DFT results

Task: estimate the r2SCAN result for CuY3Mg3Ge2 (space group P-62m).
Answer: DOS within ~0.4 eV of E_F 0.323 states/eV per atom

Q: What does SOGGA give for a Cl-for-S substitution (site 6 of 6) in WTaS3Se (space group Pm) (1 in 12) (remark: doubtful: the cells may differ in a second way, such as a distortion that only some of them made, so their differences needn't come from the stated change)?
A: The DOS within ~0.4 eV of E_F is 0.365 states/eV per atom.

Q: What does LDA give for a N-for-O substitution (site 1 of 3) in Al3Ga2O8 (space group C2/m) (1 in 16)?
A: The DOS within ~0.4 eV of E_F is 0.462 states/eV per atom.

Task: estimate the HISS result for In11CdSc2Y2 (space group Cm) (close pair).
Answer: DOS within ~0.4 eV of E_F 0.352 states/eV per atom

Task: estimate the HSE06 result for a Ca-for-Pt substitution in MoPt2-type Pt2W (5.56% Ca).
Answer: DOS within ~0.4 eV of E_F 0.451 states/eV per atom

Q: What does r2SCAN+SOC give for Zn2PtY3 (space group P-3m1)?
A: The DOS within ~0.4 eV of E_F is 0.546 states/eV per atom.

Task: estimate the PBEsol result for Hf substituting for Ca in CaPtAl2 (space group R3m) (1 in 8).
Answer: DOS within ~0.4 eV of E_F 0.430 states/eV per atom

Q: What does r2SCAN give for a Pt-for-Au substitution (site 2 of 2) in Au3Pd12Mo (space group P4/mmm) (1 in 6)?
A: The DOS within ~0.4 eV of E_F is 1.091 states/eV per atom.

Task: estimate the HSE06 result for Al3NiMg2 (space group P63/mmc).
Answer: DOS within ~0.4 eV of E_F 0.266 states/eV per atom, Hill-averaged shear modulus G_H 50.20 GPa, VRH Young's modulus 126.2 GPa, second-order elastic constant C11 151.4 GPa, second-order elastic constant C12 62.18 GPa and second-order elastic constant C13 41.49 GPa

Q: What does r2SCAN+D3(BJ) give for WTa3S6Se2 (space group Imm2)?
A: The DOS within ~0.4 eV of E_F is 0.480 states/eV per atom.

Q: What does SCAN+rVV10 give for C11b Cr2Al (space group I4/mmm)?
A: The DOS within ~0.4 eV of E_F is 0.700 states/eV per atom.

Q: What does r2SCAN+SOC give for Ga substituting for Si (next to 1 Si, 5 Ti and 3 Zr) in Zr2Ti3Si4 (space group P21/c) (1 in 16)?
A: The DOS within ~0.4 eV of E_F is 0.614 states/eV per atom.

Q: What does HSEsol give for an Au-for-Ni substitution in Ni2Nb (space group Fd-3m) (1 in 16)?
A: The DOS within ~0.4 eV of E_F is 0.638 states/eV per atom, the spin polarisation in the vicinity of the Fermi level is 6.85 %, the total magnetic moment per cell is 13.98 μB and the highest spin magnetic moment among all atomic sites is 0.665 μB.

Task: estimate the PBEsol result for a Mg-for-Nb substitution in CrB-type NbB (space group Cmcm) (1 in 14).
Answer: DOS within ~0.4 eV of E_F 0.269 states/eV per atom

Task: estimate the PBEsol result for a neutral vacant Sc site (next to 2 Al, 4 In and 6 Sc) in AlIn2Sc5 (space group I4/mmm) (32-atom cell).
Answer: DOS within ~0.4 eV of E_F 1.166 states/eV per atom

Q: What does HISS+SOC give for V2Ti5HfN4 (space group Pm)?
A: The DOS within ~0.4 eV of E_F is 0.304 states/eV per atom.

Q: What does HSE12s give for Zn substituting for Cu in ScPd2Cu (space group P4/mmm) (1 in 8)?
A: The DOS within ~0.4 eV of E_F is 0.317 states/eV per atom.

Task: estimate the HSE06 result for a Pt-for-Rh substitution (site 2 of 2) in RhNb (space group Pmma) (1 in 12).
Answer: DOS within ~0.4 eV of E_F 0.684 states/eV per atom

Task: estimate the SOGGA result for Y2Au3Si (space group Pmm2).
Answer: DOS within ~0.4 eV of E_F 0.475 states/eV per atom

Task: estimate the HSE06 result for a neutral vacant Tc site in TcCsCl6 (space group R-3m) (32-atom cell) (remark: doubtful: the run may have ended in a false, metastable or unconverged electronic or spin state).
Answer: DOS within ~0.4 eV of E_F 0.606 states/eV per atom

Q: What does LDA give for Ba substituting for Sr (site 1 of 2) in Sr3SbO6 (space group R-3) (1 in 12) (remark: doubtful: the average over energy may be far from the value at the Fermi level itself, and can even change the other way)?
A: The DOS within ~0.4 eV of E_F is 0.812 states/eV per atom.

Q: What does PBEsol give for neutral Ag on the Si site (site 2 of 2) in AgLa2Si3 (space group Fmmm) (24-atom cell)?
A: The DOS within ~0.4 eV of E_F is 0.497 states/eV per atom.

Q: What does r2SCAN give for a Re-for-Mn substitution in CrB-type MnB (1 in 12)?
A: The DOS within ~0.4 eV of E_F is 0.366 states/eV per atom, the spin polarisation in the vicinity of the Fermi level is 14.86 %, the total magnetic moment per cell is 24.99 μB and the highest spin magnetic moment among all atomic sites is 2.446 μB.

Q: What does HSE06 give for AlRu4TaTi2 (space group R3m)?
A: The DOS within ~0.4 eV of E_F is 0.052 states/eV per atom.